First-principles data

With DFT-PBEsol, we obtain for the band of the scissor of NH2 bonded to Si (2 modes per cell) at the reacting site after the step N-H* + HfCl4 → N-HfCl3* + HCl on Si(100)-(2×1) with 0.5 ML NH2 and 0.5 ML H (one of each on every dimer, NH2 all on one side of the row) (A_cell = 1.2 nm²) (remark: not checked against measurements; the product may have lower forms; rough, from few k-points) an infrared intensity per cell, sum of the two in-plane polarizations of 6.5 km/mol.
With DFT-PBEsol, we obtain for the band of the bend of OH bonded to Si (mixed with the Si-O stretch of OH bonded to Si; the lower in wavenumber of 2 such; one mode per cell) at the reacting site after the step Hf-O-H* + SiCl4 → Hf-O-SiCl3* + HCl (earlier: HfCl4 binds at O-H and loses Cl as HCl, then H2O replaces the grafted group's Cl with OH, releasing HCl (three times)) on hydroxylated α-cristobalite SiO2(101) (single silanols, 4.9 OH/nm²) (A_cell = 1.6 nm²) (remark: not checked against measurements; a dipole slope is far from the other methods'; the product may have lower forms) an integrated IR absorption intensity per cell, polarised along the surface normal of 9.9 km/mol.
With r²SCAN+rVV10, we obtain for the band of the O-H stretch of OH bonded to two Al (one mode per cell) at the reacting site after the step O-H* + SiH3(NSi2H6) → O-SiH3* + disilazane on hydroxylated α-Al2O3(0001) surface with 15.3 bridging OH groups per nm² (A_cell = 1.4 nm²) (remark: not checked against measurements; the product may have lower forms) an integrated IR absorption intensity per cell, polarised along the surface normal of 52 km/mol.
Calculations on the band of the rock of NH2 bonded to Si (the lower in wavenumber of 2 such; 2 modes per cell) at the reacting site after the step N-H* + SiMe3(NMe2) → N-SiMe2(NMe2)* + CH4 on NH2/NH-terminated β-Si3N4(0001) (6.0 NH2 nm⁻², 6.0 NH nm⁻²) (A_cell = 1.5 nm²) with DFT-PBEsol (remark: not checked against measurements; the product may have lower forms; less sure, as it couples to atoms that were held) yield an integrated IR absorption intensity per cell, polarised along the surface normal of 1.7 km/mol.